Computed values

clean Ru(0001), Ru atom (in C9H9O3Ru; bonded to 7 C) of the adsorbed product of the step Ru(dmbd)(CO)3 → C9H9O3Ru* + H* (Ru(dmbd)(CO)3 dissociates at a C-H bond of one of the diene's methyls; dmbd = 2,3-dimethylbutadiene), coverage = 0.99/nm2 by PBEsol ΔSCF on r2SCAN+rVV10 geometries (remark: its lab check passed, but had no case like this; the product may have lower forms; a charge-transfer final state, so the main line may lie higher; less sure for a transition metal in a compound) → core-level Ru 3d5/2 binding energy (from the Fermi level, calibrated to one measured line) 281.04 eV, core-level Ru 3d5/2 binding-energy shift (relative to the substrate's own line) 1.05 eV
bare RuAl(110), surface Ru atom (bonded to 6 Al and 4 Ru, and to 2 Cl of the adsorbate; 0.2 Å above the adsorbate-free surface's top heavy atom) beside reacted SOCl2 (split into OS (on Al and Ru) and 2 × Cl (on Al and Ru)), coverage 1.00 per nm² by r2SCAN ΔSCF on r2SCAN+rVV10 geometries (remark: its lab check passed, but had no case like this; its calibration, in a metal, may not carry over; other products may be lower) → core-level Ru 3d5/2 binding energy (from the Fermi level, calibrated to one measured line) 278.83 eV